Relaxed structures from a DFT study of Re on Ir's site at the 1/2⟨110⟩ edge dislocation in Ir (Fm-3m)

They can include metastable forms and reference structures, such as a clean host or a free molecule. Learned potentials proposed many of the starting structures, and made any amorphous part.

The defect in the dipole's cell (Ir743Re), relaxed in PBEsol with the first 506 atoms held:
744
Lattice="42.242 0 0 0.0701 26.5451 2.3458 0 0 9.383" pbc="T T T"
Ir 19.674 1.133 0.743
Ir 2.668 1.22 0.73
Ir 16.853 1.278 0.72
Ir 5.489 1.352 0.706
Ir 8.315 1.439 0.677
Ir 11.181 1.449 0.669
Ir 14.026 1.4 0.69
Ir 28.224 7.383 0.734
Ir 30.926 7.353 0.733
Ir 33.63 7.372 0.733
Ir 36.332 7.435 0.734
Ir 25.526 7.457 0.736
Ir 39.026 7.532 0.736
Ir 22.84 7.565 0.741
Ir 41.702 7.654 0.747
Ir 42.103 1.085 0.75
Ir 20.177 7.7 0.76
Ir 2.107 7.796 0.775
Ir 17.555 7.863 0.803
Ir 4.707 7.96 0.83
Ir 7.276 8.044 0.896
Ir 9.841 8.022 0.949
Ir 12.414 8.031 0.931
Ir 14.977 8.009 0.867
Ir 6.8 3.602 1.431
Ir 9.733 3.622 1.377
Ir 12.665 3.618 1.392
Ir 23.969 3.109 1.533
Ir 37.836 3.08 1.538
Ir 21.181 3.238 1.515
Ir 40.616 3.198 1.523
Ir 1.162 3.329 1.503
Ir 18.383 3.382 1.49
Ir 3.962 3.468 1.474
Ir 15.565 3.534 1.456
Ir 26.924 9.634 1.507
Ir 29.598 9.582 1.502
Ir 32.273 9.576 1.502
Ir 34.949 9.616 1.505
Ir 24.257 9.728 1.515
Ir 37.622 9.698 1.511
Ir 40.283 9.813 1.522
Ir 0.686 9.95 1.541
Ir 21.604 9.854 1.529
Ir 18.97 10.005 1.554
Ir 3.313 10.1 1.57
Ir 5.931 10.223 1.606
Ir 13.737 10.248 1.623
Ir 16.351 10.158 1.589
Ir 8.541 10.271 1.633
Ir 11.137 10.272 1.638
Ir 0.492 16.664 1.564
Ir 19.172 16.71 1.567
Ir 3.149 16.787 1.577
Ir 16.514 16.827 1.579
Ir 5.818 16.881 1.584
Ir 8.494 16.936 1.588
Ir 11.169 16.945 1.59
Ir 13.844 16.908 1.586
Ir 8.284 5.759 2.011
Ir 11.192 5.761 1.983
Ir 14.15 5.728 2.069
Ir 17.116 5.632 2.23
Ir 5.264 5.703 2.182
Ir 30.916 5.138 2.314
Ir 25.435 5.249 2.306
Ir 28.178 5.171 2.312
Ir 33.652 5.159 2.313
Ir 36.393 5.227 2.308
Ir 39.138 5.327 2.3
Ir 22.684 5.359 2.296
Ir 41.892 5.447 2.288
Ir 19.923 5.49 2.277
Ir 2.424 5.579 2.26
Ir 22.99 12.017 2.301
Ir 38.904 11.98 2.296
Ir 41.544 12.115 2.315
Ir 20.355 12.164 2.323
Ir 1.937 12.261 2.339
Ir 21.048 25.434 2.341
Ir 40.864 25.39 2.347
Ir 1.424 25.523 2.329
Ir 4.221 25.648 2.309
Ir 18.241 25.573 2.321
Ir 7.017 25.749 2.291
Ir 15.44 25.696 2.301
Ir 9.823 25.798 2.282
Ir 12.638 25.779 2.285
Ir 17.726 12.317 2.352
Ir 4.569 12.395 2.368
Ir 15.094 12.433 2.383
Ir 7.204 12.476 2.398
Ir 9.835 12.503 2.415
Ir 12.462 12.49 2.409
Ir 1.739 18.95 2.353
Ir 17.926 18.993 2.353
Ir 4.428 19.056 2.357
Ir 7.128 19.131 2.358
Ir 15.235 19.091 2.356
Ir 9.832 19.166 2.358
Ir 12.534 19.152 2.358
Ir 6.901 1.404 3.036
Ir 12.611 1.437 3.022
Ir 9.741 1.451 3.015
Ir 40.702 1.019 3.105
Ir 21.08 1.062 3.099
Ir 1.263 1.153 3.086
Ir 18.266 1.205 3.077
Ir 4.078 1.289 3.065
Ir 15.44 1.345 3.052
Ir 26.874 7.415 3.08
Ir 29.575 7.362 3.079
Ir 32.278 7.357 3.079
Ir 34.981 7.399 3.079
Ir 24.181 7.507 3.083
Ir 37.68 7.48 3.08
Ir 21.505 7.63 3.094
Ir 40.367 7.59 3.086
Ir 0.788 7.722 3.104
Ir 18.86 7.777 3.123
Ir 3.413 7.877 3.145
Ir 21.742 14.33 3.109
Ir 40.161 14.284 3.102
Ir 0.554 14.429 3.126
Ir 19.109 14.479 3.132
Ir 3.196 14.561 3.144
Ir 16.465 14.604 3.149
Ir 0.226 21.094 3.146
Ir 19.435 21.139 3.143
Ir 2.979 21.211 3.135
Ir 5.723 21.307 3.128
Ir 13.938 21.339 3.125
Ir 16.682 21.254 3.132
Ir 8.463 21.368 3.123
Ir 11.2 21.38 3.123
Ir 16.264 7.949 3.179
Ir 5.994 8.019 3.209
Ir 13.695 8.034 3.247
Ir 5.849 14.661 3.157
Ir 8.505 14.715 3.168
Ir 11.159 14.723 3.171
Ir 13.813 14.687 3.163
Ir 8.557 8.041 3.273
Ir 11.129 8.018 3.297
Ir 8.262 3.624 3.741
Ir 11.193 3.619 3.722
Ir 19.783 3.308 3.849
Ir 2.56 3.398 3.836
Ir 5.374 3.54 3.803
Ir 16.979 3.456 3.82
Ir 14.134 3.597 3.773
Ir 28.261 9.602 3.85
Ir 30.936 9.573 3.847
Ir 33.611 9.59 3.849
Ir 39.225 3.137 3.877
Ir 22.576 3.172 3.871
Ir 42.009 3.262 3.859
Ir 25.59 9.676 3.856
Ir 36.286 9.652 3.853
Ir 22.928 9.787 3.867
Ir 38.954 9.752 3.861
Ir 20.285 9.927 3.886
Ir 41.608 9.879 3.876
Ir 2.001 10.024 3.9
Ir 17.659 10.085 3.916
Ir 4.623 10.17 3.934
Ir 20.495 16.641 3.904
Ir 41.413 16.594 3.9
Ir 1.818 16.728 3.917
Ir 4.482 16.838 3.927
Ir 17.845 16.773 3.92
Ir 7.156 16.914 3.933
Ir 9.832 16.946 3.935
Ir 12.507 16.933 3.934
Ir 15.18 16.873 3.929
Ir 1.507 23.342 3.911
Ir 18.154 23.39 3.906
Ir 4.286 23.459 3.897
Ir 7.058 23.548 3.886
Ir 15.374 23.501 3.892
Ir 9.83 23.593 3.882
Ir 12.601 23.575 3.884
Ir 15.043 10.213 3.953
Ir 7.238 10.257 3.968
Ir 9.84 10.274 3.984
Ir 12.435 10.265 3.979
Ir 9.744 5.763 4.33
Ir 6.777 5.737 4.43
Ir 12.648 5.752 4.35
Ir 15.676 5.691 4.517
Ir 24.061 5.301 4.647
Ir 37.765 5.274 4.65
Ir 21.305 5.423 4.634
Ir 40.514 5.385 4.641
Ir 1.031 5.513 4.623
Ir 3.833 5.646 4.58
Ir 18.526 5.561 4.604
Ir 37.58 11.921 4.634
Ir 24.311 11.953 4.638
Ir 5.619 25.703 4.646
Ir 14.04 25.745 4.637
Ir 8.418 25.781 4.63
Ir 11.232 25.798 4.628
Ir 29.547 5.148 4.66
Ir 32.284 5.142 4.66
Ir 26.807 5.205 4.655
Ir 35.022 5.188 4.657
Ir 40.225 12.045 4.651
Ir 21.671 12.089 4.657
Ir 0.62 12.187 4.672
Ir 19.04 12.241 4.683
Ir 3.253 12.332 4.699
Ir 5.886 12.443 4.729
Ir 16.41 12.382 4.713
Ir 13.778 12.468 4.744
Ir 0.401 18.888 4.692
Ir 19.265 18.933 4.693
Ir 3.081 19.006 4.701
Ir 16.582 19.046 4.701
Ir 5.777 19.098 4.703
Ir 13.885 19.127 4.703
Ir 8.48 19.154 4.704
Ir 11.183 19.165 4.704
Ir 19.644 25.504 4.677
Ir 42.266 25.457 4.684
Ir 2.823 25.587 4.665
Ir 16.84 25.638 4.656
Ir 8.52 12.495 4.755
Ir 11.148 12.501 4.761
Ir 19.675 1.132 5.434
Ir 42.103 1.085 5.442
Ir 2.668 1.22 5.422
Ir 16.853 1.279 5.411
Ir 5.489 1.353 5.398
Ir 8.315 1.439 5.369
Ir 11.181 1.449 5.36
Ir 14.027 1.4 5.381
Ir 28.224 7.383 5.425
Ir 30.926 7.353 5.424
Ir 33.63 7.372 5.425
Ir 36.332 7.435 5.425
Ir 25.526 7.457 5.427
Ir 39.026 7.532 5.428
Ir 22.84 7.565 5.433
Ir 41.702 7.653 5.439
Ir 20.177 7.7 5.451
Ir 2.107 7.796 5.467
Ir 17.555 7.863 5.494
Ir 4.706 7.96 5.521
Ir 20.427 14.406 5.467
Ir 41.478 14.357 5.46
Ir 1.874 14.498 5.481
Ir 17.789 14.546 5.487
Ir 4.521 14.617 5.497
Ir 7.177 14.694 5.509
Ir 9.832 14.725 5.517
Ir 12.485 14.711 5.514
Ir 15.139 14.652 5.502
Ir 1.604 21.155 5.486
Ir 18.057 21.2 5.483
Ir 4.352 21.263 5.477
Ir 7.094 21.343 5.471
Ir 15.309 21.3 5.474
Ir 9.832 21.38 5.468
Ir 12.568 21.366 5.469
Ir 7.276 8.044 5.588
Ir 9.841 8.022 5.641
Ir 12.414 8.031 5.622
Ir 14.977 8.009 5.559
Ir 15.564 3.534 6.148
Ir 6.8 3.602 6.122
Ir 9.733 3.622 6.068
Ir 12.665 3.618 6.084
Ir 23.969 3.109 6.225
Ir 37.836 3.08 6.229
Ir 21.181 3.238 6.207
Ir 40.616 3.198 6.214
Ir 1.162 3.329 6.194
Ir 18.384 3.381 6.181
Ir 3.962 3.468 6.166
Ir 26.924 9.634 6.198
Ir 29.598 9.582 6.194
Ir 32.273 9.576 6.193
Ir 34.949 9.616 6.197
Ir 24.257 9.728 6.206
Ir 37.622 9.698 6.203
Ir 40.283 9.813 6.213
Ir 0.686 9.95 6.232
Ir 21.604 9.854 6.221
Ir 18.97 10.005 6.245
Ir 2.897 23.403 6.249
Ir 16.763 23.449 6.244
Ir 5.673 23.508 6.236
Ir 13.988 23.544 6.232
Ir 8.444 23.577 6.229
Ir 11.215 23.592 6.228
Ir 3.313 10.1 6.262
Ir 5.931 10.223 6.298
Ir 13.737 10.248 6.314
Ir 16.351 10.158 6.28
Ir 8.541 10.271 6.324
Ir 11.137 10.272 6.33
Ir 0.492 16.664 6.256
Ir 19.172 16.71 6.259
Ir 3.149 16.787 6.269
Ir 16.514 16.827 6.271
Ir 5.818 16.881 6.276
Ir 8.494 16.936 6.28
Ir 11.169 16.945 6.281
Ir 13.844 16.908 6.277
Ir 0.115 23.28 6.266
Ir 19.548 23.326 6.261
Ir 8.284 5.759 6.702
Ir 11.192 5.761 6.675
Ir 14.15 5.728 6.76
Ir 17.116 5.632 6.922
Ir 5.264 5.703 6.873
Ir 30.916 5.138 7.006
Ir 25.435 5.249 6.998
Ir 28.178 5.17 7.004
Ir 33.652 5.159 7.005
Ir 36.393 5.227 7
Ir 39.138 5.327 6.992
Ir 22.684 5.359 6.987
Ir 41.892 5.447 6.98
Ir 19.923 5.49 6.968
Ir 2.424 5.579 6.952
Ir 22.99 12.017 6.993
Ir 38.904 11.98 6.988
Ir 41.544 12.115 7.006
Ir 20.355 12.164 7.015
Ir 1.936 12.261 7.031
Ir 17.726 12.317 7.043
Ir 1.739 18.95 7.044
Ir 17.926 18.993 7.044
Ir 4.428 19.056 7.048
Ir 7.128 19.131 7.049
Ir 15.235 19.091 7.048
Ir 9.832 19.166 7.05
Ir 12.534 19.152 7.049
Ir 21.048 25.434 7.033
Ir 40.864 25.39 7.039
Ir 1.424 25.523 7.02
Ir 4.221 25.648 7.001
Ir 18.241 25.573 7.013
Ir 7.017 25.749 6.983
Ir 15.441 25.696 6.992
Ir 9.823 25.798 6.973
Ir 12.638 25.779 6.977
Ir 4.569 12.395 7.059
Ir 15.094 12.433 7.075
Ir 7.204 12.476 7.089
Ir 9.835 12.503 7.106
Ir 12.462 12.49 7.101
Ir 15.44 1.345 7.743
Ir 6.901 1.405 7.728
Ir 12.611 1.437 7.714
Ir 9.741 1.451 7.706
Ir 40.702 1.019 7.797
Ir 21.08 1.062 7.791
Ir 1.264 1.153 7.778
Ir 18.266 1.205 7.769
Ir 4.078 1.289 7.756
Ir 26.874 7.415 7.772
Ir 29.575 7.362 7.77
Ir 32.278 7.357 7.77
Ir 34.981 7.399 7.771
Ir 24.181 7.507 7.775
Ir 37.68 7.48 7.772
Ir 21.505 7.63 7.786
Ir 40.367 7.59 7.777
Ir 0.788 7.722 7.796
Ir 18.86 7.777 7.815
Ir 3.413 7.877 7.837
Ir 21.742 14.33 7.801
Ir 40.161 14.284 7.794
Ir 0.554 14.429 7.817
Ir 19.109 14.479 7.824
Ir 3.196 14.561 7.835
Ir 16.465 14.604 7.841
Ir 5.849 14.661 7.849
Ir 0.226 21.094 7.838
Ir 19.435 21.139 7.835
Ir 2.979 21.211 7.827
Ir 5.723 21.307 7.819
Ir 13.938 21.339 7.817
Ir 16.682 21.254 7.824
Ir 8.463 21.368 7.815
Ir 11.2 21.38 7.814
Ir 16.264 7.949 7.87
Ir 5.994 8.019 7.9
Ir 13.695 8.034 7.938
Ir 8.505 14.715 7.86
Ir 11.159 14.723 7.863
Ir 13.813 14.687 7.855
Ir 8.558 8.041 7.964
Ir 11.129 8.018 7.988
Ir 8.262 3.625 8.433
Ir 11.194 3.619 8.413
Ir 19.783 3.308 8.541
Ir 2.56 3.398 8.527
Ir 5.374 3.54 8.494
Ir 16.979 3.456 8.511
Ir 14.134 3.597 8.465
Ir 28.261 9.602 8.542
Ir 30.935 9.573 8.539
Ir 33.611 9.59 8.54
Ir 25.59 9.676 8.547
Ir 36.286 9.652 8.545
Ir 39.225 3.137 8.568
Ir 22.576 3.172 8.562
Ir 42.009 3.262 8.551
Ir 22.928 9.787 8.558
Ir 38.954 9.752 8.553
Ir 20.285 9.927 8.577
Ir 41.608 9.879 8.567
Ir 2.001 10.024 8.591
Ir 17.659 10.085 8.608
Ir 4.623 10.17 8.625
Ir 15.043 10.213 8.644
Ir 20.495 16.641 8.596
Ir 41.413 16.594 8.592
Ir 1.818 16.728 8.609
Ir 4.482 16.838 8.619
Ir 17.845 16.773 8.612
Ir 7.156 16.914 8.624
Ir 9.832 16.946 8.627
Ir 12.507 16.933 8.625
Ir 15.18 16.873 8.62
Ir 1.507 23.342 8.603
Ir 18.154 23.39 8.598
Ir 4.286 23.459 8.588
Ir 7.058 23.548 8.577
Ir 15.374 23.501 8.583
Ir 9.83 23.593 8.574
Ir 12.601 23.575 8.575
Ir 7.238 10.257 8.659
Ir 9.84 10.274 8.675
Ir 12.435 10.265 8.671
Ir 9.744 5.764 9.022
Ir 12.648 5.752 9.041
Ir 6.776 5.737 9.122
Ir 15.676 5.691 9.209
Ir 26.807 5.205 9.347
Ir 35.022 5.188 9.348
Ir 24.061 5.301 9.339
Ir 37.765 5.274 9.342
Ir 21.305 5.423 9.326
Ir 40.515 5.385 9.332
Ir 1.031 5.513 9.315
Ir 3.833 5.646 9.271
Ir 18.526 5.561 9.295
Ir 37.58 11.921 9.326
Ir 24.311 11.953 9.33
Ir 40.225 12.045 9.342
Ir 21.671 12.089 9.349
Ir 16.84 25.638 9.348
Ir 5.619 25.703 9.337
Ir 14.04 25.745 9.329
Ir 8.418 25.781 9.322
Ir 11.232 25.798 9.319
Ir 29.547 5.148 9.351
Ir 32.284 5.142 9.352
Ir 0.62 12.187 9.363
Ir 19.04 12.241 9.374
Ir 3.253 12.332 9.39
Ir 5.886 12.443 9.421
Ir 16.41 12.382 9.404
Ir 8.52 12.495 9.446
Ir 13.777 12.468 9.436
Ir 0.401 18.888 9.384
Ir 19.265 18.933 9.385
Ir 3.081 19.006 9.393
Ir 16.582 19.046 9.392
Ir 5.777 19.098 9.395
Ir 13.885 19.127 9.395
Ir 8.48 19.154 9.395
Ir 11.183 19.165 9.395
Ir 19.644 25.504 9.369
Ir 42.266 25.457 9.375
Ir 2.823 25.587 9.356
Ir 11.148 12.501 9.452
Ir 20.427 14.406 10.159
Ir 41.478 14.357 10.152
Ir 1.874 14.498 10.172
Ir 17.789 14.546 10.179
Ir 4.521 14.617 10.188
Ir 7.177 14.694 10.201
Ir 9.832 14.725 10.209
Ir 12.485 14.711 10.206
Ir 15.139 14.652 10.194
Ir 1.604 21.155 10.178
Ir 18.057 21.2 10.175
Ir 4.352 21.263 10.168
Ir 7.094 21.343 10.162
Ir 15.309 21.3 10.166
Ir 9.832 21.38 10.16
Ir 12.568 21.366 10.161
Ir 2.897 23.403 10.941
Ir 16.763 23.449 10.936
Ir 5.673 23.508 10.928
Ir 13.988 23.544 10.924
Ir 8.444 23.577 10.92
Ir 11.215 23.592 10.92
Ir 0.115 23.28 10.957
Ir 19.548 23.326 10.952
Ir 30.897 0.722 0.813
Ir 33.708 0.747 0.804
Ir 28.087 0.76 0.801
Ir 36.507 0.833 0.789
Ir 25.286 0.86 0.785
Ir 22.484 0.992 0.763
Ir 39.303 0.954 0.769
Ir 26.747 3.003 1.547
Ir 35.063 2.985 1.55
Ir 32.25 16.245 1.456
Ir 27.05 16.291 1.477
Ir 29.658 16.251 1.458
Ir 34.857 16.271 1.473
Ir 24.435 16.408 1.513
Ir 37.474 16.372 1.508
Ir 40.096 16.521 1.541
Ir 21.812 16.567 1.546
Ir 29.519 2.938 1.556
Ir 32.292 2.931 1.557
Ir 30.958 18.555 2.099
Ir 25.822 18.547 2.244
Ir 28.384 18.477 2.167
Ir 33.533 18.468 2.161
Ir 36.095 18.518 2.237
Ir 28.29 11.825 2.271
Ir 30.942 11.795 2.265
Ir 33.596 11.812 2.27
Ir 25.636 11.899 2.285
Ir 36.252 11.874 2.282
Ir 23.234 18.716 2.305
Ir 38.68 18.674 2.3
Ir 41.314 18.821 2.336
Ir 20.596 18.866 2.338
Ir 26.692 25.149 2.392
Ir 29.529 25.076 2.423
Ir 32.392 25.071 2.424
Ir 35.23 25.127 2.397
Ir 23.866 25.287 2.366
Ir 38.051 25.252 2.371
Ir 29.636 14.031 3.025
Ir 32.261 14.025 3.024
Ir 27.004 14.074 3.047
Ir 34.894 14.054 3.043
Ir 26.685 0.804 3.141
Ir 35.11 0.785 3.145
Ir 23.885 0.923 3.119
Ir 37.905 0.891 3.124
Ir 37.529 14.145 3.074
Ir 24.371 14.179 3.079
Ir 29.487 0.733 3.155
Ir 32.308 0.727 3.156
Ir 36.921 20.826 3.22
Ir 24.975 20.858 3.209
Ir 22.193 21.006 3.166
Ir 39.709 20.964 3.17
Ir 28.098 20.77 3.432
Ir 33.801 20.757 3.436
Re 30.952 20.747 3.46
Ir 25.744 16.341 3.84
Ir 28.36 16.269 3.807
Ir 30.954 16.261 3.803
Ir 33.548 16.257 3.804
Ir 36.164 16.313 3.835
Ir 30.906 2.923 3.904
Ir 25.362 3.048 3.886
Ir 28.132 2.965 3.899
Ir 33.68 2.953 3.901
Ir 36.446 3.024 3.889
Ir 38.783 16.446 3.872
Ir 23.125 16.488 3.877
Ir 40.963 23.215 3.93
Ir 20.944 23.259 3.925
Ir 26.573 22.942 3.985
Ir 35.336 22.918 3.993
Ir 23.74 23.114 3.953
Ir 38.169 23.076 3.958
Ir 29.558 22.896 4.065
Ir 32.352 22.891 4.066
Ir 29.668 18.548 4.474
Ir 32.249 18.545 4.469
Ir 34.812 18.476 4.544
Ir 29.616 11.804 4.612
Ir 32.269 11.798 4.611
Ir 34.925 11.835 4.621
Ir 26.962 11.855 4.623
Ir 27.105 18.494 4.55
Ir 24.534 18.628 4.623
Ir 37.383 18.588 4.617
Ir 39.992 18.749 4.668
Ir 21.92 18.794 4.671
Ir 25.281 25.211 4.721
Ir 36.639 25.182 4.726
Ir 39.462 25.324 4.704
Ir 22.452 25.364 4.698
Ir 28.084 25.114 4.752
Ir 30.961 25.087 4.786
Ir 33.838 25.101 4.756
Ir 28.321 14.044 5.379
Ir 30.949 14.022 5.366
Ir 33.577 14.031 5.376
Ir 25.688 14.118 5.409
Ir 36.211 14.091 5.403
Ir 38.845 14.212 5.434
Ir 23.057 14.252 5.44
Ir 30.897 0.717 5.501
Ir 28.084 0.764 5.498
Ir 33.712 0.751 5.5
Ir 36.508 0.833 5.482
Ir 25.285 0.86 5.477
Ir 22.484 0.992 5.456
Ir 39.303 0.954 5.461
Ir 23.6 20.936 5.537
Ir 38.299 20.898 5.543
Ir 41.091 21.03 5.5
Ir 20.812 21.074 5.497
Ir 26.455 20.807 5.62
Ir 35.418 20.787 5.643
Ir 29.557 20.779 5.803
Ir 32.354 20.772 5.803
Ir 32.251 16.248 6.147
Ir 29.658 16.253 6.148
Ir 29.521 2.937 6.247
Ir 32.291 2.931 6.247
Ir 26.746 3.003 6.241
Ir 35.064 2.985 6.244
Ir 27.052 16.294 6.166
Ir 34.855 16.274 6.162
Ir 24.436 16.408 6.205
Ir 37.472 16.372 6.2
Ir 40.096 16.521 6.233
Ir 21.812 16.566 6.238
Ir 25.154 23.037 6.315
Ir 36.754 23.004 6.32
Ir 39.567 23.145 6.289
Ir 22.342 23.187 6.284
Ir 28.005 22.899 6.356
Ir 30.959 22.926 6.444
Ir 33.896 22.89 6.365
Ir 30.959 18.496 6.821
Ir 33.529 18.486 6.847
Ir 25.823 18.544 6.936
Ir 28.39 18.495 6.851
Ir 36.094 18.515 6.929
Ir 28.288 11.823 6.962
Ir 30.942 11.795 6.955
Ir 33.597 11.81 6.961
Ir 25.635 11.898 6.976
Ir 36.253 11.872 6.973
Ir 23.234 18.713 6.996
Ir 38.681 18.671 6.991
Ir 41.312 18.822 7.028
Ir 20.597 18.867 7.03
Ir 26.694 25.149 7.086
Ir 29.505 25.077 7.11
Ir 32.416 25.074 7.114
Ir 35.227 25.128 7.091
Ir 23.864 25.289 7.055
Ir 38.052 25.253 7.059
Ir 29.635 14.025 7.717
Ir 32.262 14.019 7.715
Ir 27.004 14.074 7.737
Ir 34.893 14.054 7.733
Ir 29.491 0.732 7.848
Ir 32.304 0.726 7.849
Ir 26.686 0.804 7.833
Ir 35.109 0.784 7.837
Ir 23.885 0.924 7.812
Ir 37.905 0.892 7.817
Ir 37.529 14.144 7.765
Ir 24.371 14.178 7.77
Ir 36.862 20.835 7.931
Ir 25.033 20.867 7.92
Ir 22.198 21.005 7.855
Ir 39.704 20.963 7.86
Ir 27.973 20.777 8.081
Ir 33.917 20.764 8.094
Ir 30.954 20.759 8.151
Ir 30.954 16.248 8.492
Ir 25.744 16.339 8.531
Ir 28.356 16.268 8.499
Ir 33.552 16.255 8.496
Ir 36.164 16.311 8.526
Ir 30.906 2.927 8.593
Ir 28.133 2.964 8.59
Ir 33.678 2.952 8.591
Ir 36.449 3.028 8.582
Ir 25.359 3.051 8.579
Ir 38.783 16.445 8.563
Ir 23.126 16.487 8.568
Ir 23.744 23.11 8.643
Ir 38.165 23.073 8.648
Ir 40.963 23.214 8.622
Ir 20.944 23.258 8.617
Ir 35.332 22.939 8.695
Ir 26.576 22.963 8.687
Ir 29.475 22.889 8.751
Ir 32.43 22.887 8.756
Ir 27.106 18.497 9.246
Ir 29.669 18.5 9.168
Ir 32.249 18.497 9.165
Ir 34.813 18.479 9.239
Ir 29.616 11.805 9.303
Ir 32.269 11.799 9.302
Ir 34.924 11.838 9.313
Ir 26.962 11.857 9.315
Ir 24.533 18.623 9.312
Ir 37.383 18.585 9.306
Ir 21.922 18.795 9.363
Ir 39.99 18.75 9.36
Ir 30.959 25.077 9.445
Ir 25.275 25.217 9.415
Ir 36.644 25.188 9.42
Ir 39.458 25.321 9.395
Ir 22.457 25.362 9.389
Ir 28.11 25.1 9.453
Ir 33.813 25.088 9.457
Ir 28.319 14.044 10.071
Ir 30.948 14.02 10.06
Ir 33.578 14.032 10.068
Ir 25.687 14.118 10.1
Ir 36.212 14.091 10.095
Ir 38.845 14.211 10.126
Ir 23.057 14.252 10.132
Ir 23.598 20.932 10.217
Ir 38.302 20.895 10.223
Ir 41.09 21.03 10.192
Ir 20.813 21.075 10.188
Ir 26.512 20.811 10.363
Ir 35.372 20.79 10.381
Ir 32.387 20.748 10.494
Ir 29.518 20.753 10.492
Ir 25.153 23.032 11.007
Ir 36.756 22.999 11.013
Ir 39.565 23.145 10.979
Ir 22.343 23.187 10.974
Ir 28.025 22.905 11.076
Ir 30.955 22.884 11.116
Ir 33.879 22.895 11.083
